DFT results

1. InGaZnO<sub>4</sub> (amorphous), Zn atom (with a share of the trapped electrons; neighbours O at 1.98, 2.01 and 2.04 Å; nearest metal Ga at 2.82 Å; 1.65 Å from the defect) at an O vacancy (charge 0; the missing O was bonded to 2 Ga and 1 Zn; nearest metals Ga at 1.6 Å, Zn at 1.6 Å, Ga at 1.7 Å, Zn at 3.1 Å and In at 3.3 Å): DFT-r2SCAN (remark: such values missed their lab check; a learned potential made the glass) quadrupole coupling C_Q of ⁶⁷Zn 18.6 MHz, field-gradient asymmetry η 0.62